Computed values

## hafnium titanium tantalum silicide HfTi$_2$TaSi$_8$ (space group Pm), under 8 GPa
PBEsol results
density of states within about 0.4 eV of the Fermi energy: 0.339 states/eV per atom

## TeSe (space group P4/mmm)
r2SCAN results
density of states within about 0.4 eV of the Fermi energy: 0.581 states/eV per atom